According to PBEsol ΔSCF on HSE06 geometries, an O atom (bonded to 2 Zr at 2.06 to 2.23 Å and 2 Hf at 2.26 to 2.35 Å; 2.2 Å from the defect's centre; 2.4 Å into the orthorhombic Hf0.5Zr0.5O2 from the interface) at an O vacancy (charge +1; spin moment 1 μB; 3.0 Å into the orthorhombic Hf0.5Zr0.5O2 from the interface) in a stack of orthorhombic-phase (100) Hf₀.₅Zr₀.₅O₂ on top of a-SiO₂ (remark: atoms' shifts narrowly missed their lab check; one small model of the interface; the alloy is an ordered stand-in; the mean of any spin-split line) has a ΔBE (O 1s, same atom, with defect minus without) of 0.14 eV.
According to PBEsol ΔSCF on r²SCAN+rVV10 geometries, an O atom (bonded to S, and to Al and Ni of the surface) of intact adsorbed SO2 on bare NiAl (110) substrate (coverage 1.08 per nm²) (remark: not checked against measurements) has an O 1s CLS vs. S-bonded O in gas-phase SO₂ (WF of the adsorbate-free surface added) of -4.04 eV.
According to PBEsol ΔSCF on r²SCAN geometries, an O atom (bonded to 1 Si at 1.64 Å and 2 Al at 1.82 to 1.95 Å; bonded to the added Si; 3.9 Å into the amorphous Al2O3 from the electrode's outer plane) at Si on Al's site (2.9 Å into the amorphous Al2O3 from the electrode's outer plane) in a stack of Mo(110)/a-Al₂O₃/Mo(110) stack with 6.2 extra O atoms per nm² (remark: atoms' shifts narrowly missed their lab check; one small model of the interface; the stack has a lower, rebuilt form; includes a wider rearrangement of the stack) has a ΔBE (O 1s, same atom, with defect minus without) of 1.69 eV, an initial-state contribution to the O 1s core-level shift relative to the same atom without the defect of 1.60 eV and a screening part of the defect-induced O 1s core-level shift (same atom, with vs. without the defect) of 0.09 eV.
At the LAK ΔSCF on r²SCAN geometries level, an O atom (of a hydroxyl; neighbours Zn at 2.06 Å (which has 5 O), In at 2.17 Å (6 O), In at 2.39 Å (5 O); H at 1.015 Å; 1.01 Å from the defect) at interstitial H (charge -1; as a hydroxyl; nearest metals Zn at 2.4 Å, In at 2.6 Å, In at 2.7 Å, In at 2.7 Å and In at 2.8 Å) in amorphous phase of In-Ga-Zn-O with 5:1:3 cation stoichiometry (remark: a learned potential made the glass; it may ionize in a larger cell; metals trap two of the electrons, and in HSE06 such forms are almost never as stable as charge +1; without the cell's charged background, about 0.2 eV higher per unit of positive charge) shows a core-electron binding energy shift ΔCEBE of O 1s from the O mean in the defect-free film of 0.35 eV.
According to HSE06 ΔSCF on r²SCAN geometries, an O atom (neighbours Zn at 1.84 Å (which has 3 O), Zn at 1.96 Å (4 O), Zn at 1.99 Å (3 O), Zn at 2.03 Å (4 O); 1.88 Å from the defect) at an O vacancy (charge 0; the missing O was bonded to 1 In and 4 Zn; nearest metals Zn at 1.7 Å, Zn at 1.7 Å, In at 2.3 Å, Zn at 2.3 Å and Zn at 2.4 Å) in amorphous In-Zn oxide (In:Zn = 1:5) (remark: not checked against measurements; a learned potential made the glass; it may ionize in a larger cell) has a core-electron binding energy shift ΔCEBE of O 1s from the O mean in the defect-free film of 0.12 eV.
At the LAK ΔSCF on r²SCAN geometries level, an O atom (neighbours Ga at 1.93 Å (which has 4 O), Zn at 1.98 Å (4 O), Zn at 1.99 Å (5 O), In at 2.17 Å (6 O); 2.52 Å from the defect) at an O vacancy (charge 0; the missing O was bonded to 1 In, 1 Ga and 2 Zn; nearest metals Zn at 1.5 Å, Ga at 1.7 Å, In at 1.9 Å, Zn at 2.6 Å and Zn at 3.6 Å) in amorphous phase of In-Ga-Zn-O with 2:1:2 cation stoichiometry (remark: not checked against measurements; a learned potential made the glass) shows a core-electron binding energy shift ΔCEBE of O 1s from the O mean in the defect-free film of 0.13 eV.
According to HSE06 ΔSCF on r²SCAN geometries, an O atom (neighbours Ga at 1.86 Å (which has 4 O), Ga at 2.02 Å (5 O), In at 2.24 Å (6 O), In at 2.37 Å (5 O); 3.37 Å from the defect) at an O vacancy (charge 0; the missing O was bonded to 2 Ga and 1 Zn; nearest metals Zn at 1.5 Å, Ga at 1.5 Å, Ga at 2.6 Å, In at 3.3 Å and In at 3.8 Å) in low-density a-InGaZnO₄ (ρ = 5.24 g/cm³) (remark: not checked against measurements; a learned potential made the glass; includes a lasting rearrangement of the glass) has a core-electron binding energy shift ΔCEBE of O 1s from the O mean in the defect-free film of -0.12 eV.
According to PBEsol ΔSCF on r²SCAN+rVV10 geometries, an O atom (in Cl2MoO; bonded to Mo, and to Al of the surface) of the adsorbed product of the step MoO2Cl2 → MoOCl2* + O* on clean Al(111) surface (coverage 0.91 per nm²) (remark: not checked against measurements; the product may have lower forms) has an O 1s CLS vs. Mo-bonded O in gas-phase MoO₂Cl₂ (WF of the adsorbate-free surface added) of -3.85 eV.
At the HSE06 ΔSCF level, an O atom (bonded to 1 Zn at 1.86 Å and 2 Ga at 1.87 to 1.89 Å; 1.8 Å into the amorphous InGaZnO4 from the interface) in a stack of SiO₂ on InGaZnO₄ (both amorphous, model 2) (remark: atoms' shifts narrowly missed their lab check; one small model of the interface) shows a ΔEB(O 1s) referenced to the average line position inside the a-InGaZnO₄ layer of 0.70 eV.
According to RPBE ΔSCF on r²SCAN+rVV10 geometries, an O atom (bonded to 2 Si and Co of the surface) of reacted O3 (split into 2 × O (on Si) and O (on Co and Si)) on bare CoSi2(111), ending in a Si-Co-Si trilayer (coverage 0.91 per nm²) (remark: not checked against measurements; other products may be lower) has an O 1s core-level shift vs. O-bonded O in gaseous O₃ (adsorbate-free surface work function added to the binding energy) of -5.22 eV.
At the LAK ΔSCF on r²SCAN geometries level, an O atom (of a hydroxyl; neighbours Zn at 1.90 Å (which has 4 O), In at 2.34 Å (4 O); H at 0.971 Å; 0.97 Å from the defect) at interstitial H (charge -1; as a hydroxyl; nearest metals Zn at 2.3 Å, Zn at 2.4 Å, In at 2.7 Å, In at 2.7 Å and In at 3.1 Å) in amorphous phase of In-Ga-Zn-O with 5:1:6 cation stoichiometry (remark: a learned potential made the glass; metals trap two of the electrons, and in HSE06 such forms are almost never as stable as charge +1; includes a lasting rearrangement of the glass; without the cell's charged background, about 0.2 eV higher per unit of positive charge) shows a core-electron binding energy shift ΔCEBE of O 1s from the O mean in the defect-free film of 0.76 eV.
At the r²SCAN ΔSCF level, an oxygen vacancy paired with gallium at the tin position in rutile SnO₂ (P4₂/mnm) (charge +1, atom: O with 1 Ga at 1.98 Å and 2 Sn at 2.06 to 2.07 Å, 2.0 Å from the defect) (remark: such values missed their lab check) shows an O 1s binding energy shift with respect to the pristine bulk of 0.03 eV, an initial-state contribution to the O 1s core-level shift relative to the perfect crystal of 0.13 eV and a final-state term of the O 1s CLS (referenced to the defect-free bulk) of -0.10 eV.
According to PBEsol ΔSCF on r²SCAN geometries, an O atom (bonded to 2 Al at 1.78 to 1.80 Å and 1 Ti at 2.03 Å; 3.0 Å from the defect's centre; 2.1 Å into the amorphous Al2O3 from the electrode's outer plane) at an N vacancy (in the electrode's outer plane) in a stack of TiN(001)/amorphous Al₂O₃/TiN(001) with an excess of 5.2 O atoms nm⁻² (remark: atoms' shifts narrowly missed their lab check; one small model of the interface; the stack has a lower, rebuilt form; includes a wider rearrangement of the stack; atoms move off their sites) has a ΔBE (O 1s, same atom, with defect minus without) of 1.42 eV, an initial-state contribution to the O 1s core-level shift relative to the same atom without the defect of 1.90 eV and a screening part of the defect-induced O 1s core-level shift (same atom, with vs. without the defect) of -0.48 eV.
According to r²SCAN ΔSCF on HSE06 geometries, an O atom (bonded to 1 Si at 1.64 Å and 2 Al at 1.75 to 1.94 Å; 1.3 Å into the amorphous Al2SiO5 from the interface at the N face (000-1) of GaN) in a stack of GaN(0001)–Al₂SiO₅ interface structure (remark: atoms' shifts narrowly missed their lab check; one small model of the interface) has a ΔEB(O 1s) referenced to the average line position inside the a-Al₂SiO₅ layer of 0.11 eV.
At the r²SCAN ΔSCF level, an O atom (neighbours Ga at 1.83 Å (which has 4 O), Zn at 1.86 Å (4 O), In at 2.17 Å (6 O); 2.95 Å from the defect) at an O vacancy (charge 0; the missing O was bonded to 2 In and 1 Zn; nearest metals In at 1.6 Å, In at 2.3 Å, Ga at 2.8 Å, Zn at 2.9 Å and Ga at 3.4 Å) in amorphous In-Ga-Zn oxide (In:Ga:Zn = 3:2:1) (remark: not checked against measurements; a learned potential made the glass) shows a core-electron binding energy shift ΔCEBE of O 1s from the O mean in the defect-free film of 0.02 eV.
According to HSE06 ΔSCF on r²SCAN geometries, an oxygen interstitial in m-ZrO₂ (charge 0, on the O site with 3 Zr at 2.05 to 2.16 Å, atom: O with 1 O at 1.48 Å and 3 Zr at 2.17 to 2.30 Å, bonded to the defect's own O) (remark: such values missed their lab check) has an O 1s core-level shift relative to the same site in the perfect crystal of 2.82 eV and an O 1s core-level binding energy shift relative to the average over O sites in the perfect crystal of 2.57 eV.
According to PBEsol ΔSCF on r²SCAN+rVV10 geometries, an O atom (in CH3O3S, which has no bond to the surface; bonded to S; accepting 2 H bonds from O) of reacted MeSO3H (split into CH3O3S (with no bond to the surface) and H (on O)) on α-Al₂O₃ (0001) (hydroxylated, bridging OH: 15.3 nm⁻²) (coverage 0.73 per nm²) (remark: not checked against measurements; other products may be lower) has a ΔEB(O 1s) vs. S-bound O in CH3SO3H(g) of -2.28 eV.
According to PBEsol ΔSCF on HSE06 geometries, an O atom (bonded to 3 Ge at 1.85 to 1.95 Å; 1.9 Å from the defect's centre; 1.0 Å into the Ge from the interface) at a Ge dangling bond (backed by two O and one Ge) (charge +1; 0.2 Å into the amorphous GeO2 from the interface) in a stack of GeO₂/Ge(001) (model 2) (remark: atoms' shifts narrowly missed their lab check; one small model of the interface) has a ΔBE (O 1s, same atom, with defect minus without) of 1.37 eV, an initial-state contribution to the O 1s core-level shift relative to the same atom without the defect of 1.54 eV and a screening part of the defect-induced O 1s core-level shift (same atom, with vs. without the defect) of -0.17 eV.
According to r²SCAN ΔSCF, an added O atom (bonded to 5 Ti at 2.05 to 2.24 Å; 2.4 Å into the electrode from the electrode's outer plane) at interstitial O (2.4 Å into the electrode from the electrode's outer plane) in a stack of (010)-oriented monoclinic ZrO₂ between two (001)-oriented TiN electrodes with O added at an areal density of 5.5 nm⁻² (remark: atoms' shifts narrowly missed their lab check; one small model of the interface; includes a wider rearrangement of the stack; atoms move off their sites; the shift's zero is unsure by a few tenths of an eV; includes this model's interface dipole) has an O 1s CLS vs. the average BE 3–5.5 Å from the metal in defect-free m-ZrO₂(010) of 0.20 eV.
At the PBEsol ΔSCF on HSE06 geometries level, an O atom (bonded to 2 Si at 1.56 to 1.83 Å with an angle of 173°; 3.6 Å from the defect's centre; 3.5 Å into the amorphous SiO2 from the interface) at an O dangling bond (backed by one Si) (charge -1; 5.8 Å into the amorphous SiO2 from the interface) in a stack of SiO₂ on (110) silicon (remark: atoms' shifts narrowly missed their lab check; one small model of the interface; atoms move off their sites) shows a ΔBE (O 1s, same atom, with defect minus without) of -2.41 eV, an initial-state contribution to the O 1s core-level shift relative to the same atom without the defect of -2.06 eV and a screening part of the defect-induced O 1s core-level shift (same atom, with vs. without the defect) of -0.35 eV.
At the r²SCAN ΔSCF on r²SCAN+rVV10 geometries level, an O atom (bonded to C and Si, and to Hf of the surface) of intact adsorbed SiMe3(OEt) on hydroxylated monoclinic HfO₂ (-111) facet with 2.3 terminal OH and 2.3 μ-OH groups per nm² (coverage 0.76 per nm²) (remark: not checked against measurements) shows a core-level O 1s binding-energy shift (relative to O bonded to C and Si in gaseous SiMe3(OEt)) of 0.42 eV, an initial-state part of the O 1s shift (relative to O bonded to C and Si in gaseous SiMe3(OEt)) of 1.89 eV and a final-state (screening) part of the O 1s shift (relative to O bonded to C and Si in gaseous SiMe3(OEt)) of -1.47 eV.
At the LAK ΔSCF on r²SCAN geometries level, an O atom (neighbours Ga at 1.85 Å (which has 4 O), Ga at 1.87 Å (4 O), In at 2.14 Å (5 O)) in amorphous phase of In-Ga-Zn-O with 1:2:1 cation stoichiometry (defect-free, quenched sample 1) (remark: not checked against measurements; a learned potential made the glass) shows a core-electron binding energy shift ΔCEBE of O 1s from the O mean in the defect-free film of 0.67 eV.
At the r²SCAN ΔSCF level, an O atom (neighbours Zn at 1.97 Å (which has 4 O), Zn at 2.01 Å (4 O), Zn at 2.01 Å (4 O), Zn at 2.07 Å (4 O); 2.76 Å from the defect) at interstitial H (charge -1; as H on metal; nearest metals Zn at 1.6 Å, Zn at 1.9 Å, In at 2.7 Å, Zn at 2.9 Å and Zn at 2.9 Å) in non-crystalline In-Zn oxide of metal composition In:Zn = 1:3 (remark: not checked against measurements; a learned potential made the glass; usually not the lowest form at this charge; includes a lasting rearrangement of the glass; without the cell's charged background, about 0.2 eV higher per unit of positive charge) shows a core-electron binding energy shift ΔCEBE of O 1s from the O mean in the defect-free film of -0.47 eV.
At the r²SCAN ΔSCF on HSE06 geometries level, an O atom (bonded to 2 Si at 1.65 to 1.67 Å with an angle of 140°; 2.4 Å from the defect's centre; 2.7 Å into the amorphous SiO2 from the interface) at an O vacancy (charge 0; 4.0 Å into the amorphous SiO2 from the interface) in a stack of SiO₂-covered Si₃N₄ (remark: atoms' shifts narrowly missed their lab check; one small model of the interface) shows a ΔBE(O 1s) vs. the interior mean of defect-free amorphous SiO₂ of -0.23 eV.
According to HSE06 ΔSCF on r²SCAN geometries, an O atom (of a hydroxyl; neighbours Zn at 2.00 Å (which has 4 O), In at 2.10 Å (5 O), Zn at 2.47 Å (4 O); H at 0.978 Å; 0.98 Å from the defect) at interstitial H (charge -1; as a hydroxyl; nearest metals In at 2.4 Å, In at 2.5 Å, Ga at 2.6 Å, Zn at 2.7 Å and Zn at 2.8 Å) in amorphous In-Ga-Zn oxide (In:Ga:Zn = 3:1:2) (remark: a learned potential made the glass; metals trap two of the electrons, and in HSE06 such forms are almost never as stable as charge +1; without the cell's charged background, about 0.2 eV higher per unit of positive charge) has a core-electron binding energy shift ΔCEBE of O 1s from the O mean in the defect-free film of 0.76 eV.
At the RPBE ΔSCF on r²SCAN+rVV10 geometries level, an O atom (bonded to C, and to Ta of the surface) of intact adsorbed acetic acid on bare, distorted (100) surface of cubic TaN (coverage 0.65 per nm²) (remark: not checked against measurements; the thin slab distorts; the surface is metastable, as it has a lower form; the slab is probably too thin, so it may be 0.4 eV off; at best metastable, as a reacted form is lower) shows an O 1s CLS vs. C-bonded O in gas-phase AcOH (WF of the adsorbate-free surface added) of -3.15 eV.
At the HSE06 ΔSCF on r²SCAN geometries level, an interstitial oxygen atom paired with fluorine at the carbon position in 4H-SiC (4H polytype, charge +1, on the C site with 4 Si at 1.89 Å, atom: O with 2 Si at 1.64 Å and 1 F at 2.07 Å, part of the defect) (remark: such values missed their lab check) shows a ΔEB(O 1s) relative to O_C (q = +2) of -2.54 eV.
According to LAK ΔSCF on r²SCAN geometries, an O atom (of a hydroxyl; neighbours In at 2.17 Å (which has 6 O), In at 2.24 Å (6 O), In at 2.28 Å (6 O); H at 0.988 Å; 0.99 Å from the defect) at interstitial H (charge +1; as a hydroxyl; nearest metals In at 2.3 Å, Ga at 2.6 Å, In at 2.6 Å, In at 2.7 Å and Ga at 2.9 Å) in amorphous phase of In-Ga-Zn-O with 2:2:1 cation stoichiometry (remark: a learned potential made the glass; without the cell's charged background, about 0.2 eV higher per unit of positive charge) has a core-electron binding energy shift ΔCEBE of O 1s from the O mean in the defect-free film of 1.33 eV.
According to r²SCAN ΔSCF on r²SCAN+rVV10 geometries, an O atom (bonded to N, and to Ti of the surface) of intact adsorbed N2O on bare TiN(100) (coverage 0.86 per nm²) (remark: not checked against measurements; at best metastable, as a reacted form is lower) has an O 1s CLS vs. N-bonded O in gas-phase N₂O (WF of the adsorbate-free surface added) of -7.59 eV, an initial-state contribution to the O 1s core-level shift relative to O bonded to N in gas-phase N₂O, with the work function of the adsorbate-free surface added of -3.24 eV and a final-state component ΔE_final of the O 1s shift from O bonded to N in N₂O gas, after addition of the work function of the surface without adsorbate of -4.35 eV.
At the LAK ΔSCF on r²SCAN geometries level, the O atom (of those within 4 Å) whose 1s level changes most at an O vacancy holding two H (charge 0) in amorphous phase of In-Ga-Zn-O with 1:3:6 cation stoichiometry (remark: not checked against measurements; a learned potential made the glass; some sites include a lasting rearrangement of the glass) shows a mean O 1s binding energy of 4 sites minus that of all O atoms in the defect-free film of 0.07 eV, an O 1s core-level shift (CLS) from the mean O 1s BE of the defect-free film, minimum across 4 sites of -0.62 eV, a highest of 4 site-resolved oxygen 1s binding-energy shifts, with the oxygen mean in the defect-free film taken as zero of 0.65 eV and an O 1s binding energy shift scatter (1σ, 4 sites) of 0.54 eV.
According to PBEsol ΔSCF on HSE06 geometries, an O atom (bonded to 2 Si at 1.60 to 1.61 Å with an angle of 166°; 2.5 Å from the defect's centre; 0.4 Å into the amorphous SiO2 from the interface) at interstitial O (charge 0; 0.3 Å into the Si0.75Ge0.25 from the interface) in a stack of SiO₂ on Si₀.₇₅Ge₀.₂₅(110) biaxially strained to the Si lattice constant (remark: atoms' shifts narrowly missed their lab check; one small model of the interface) has a ΔBE(O 1s) vs. the interior mean of defect-free amorphous SiO₂ of -0.80 eV, an O 1s ΔBE (initial-state part, ref. mean BE inside a-SiO₂ without the defect) of 0.03 eV and a ΔBE(O 1s), final-state component, w.r.t. avg. BE inside defect-free a-SiO₂ of -0.83 eV.
According to r²SCAN ΔSCF on HSE06 geometries, an O atom (bonded to 2 Si at 1.64 to 1.67 Å with an angle of 119°; 0.3 Å from the defect's centre; 1.3 Å into the amorphous Si4O5N2 from the interface) at an N vacancy (charge +1; 1.0 Å into the amorphous Si4O5N2 from the interface) in a stack of Si₄O₅N₂ on (001) silicon (remark: atoms' shifts narrowly missed their lab check; one small model of the interface; atoms move off their sites) has a ΔBE (O 1s, same atom, with defect minus without) of 1.28 eV.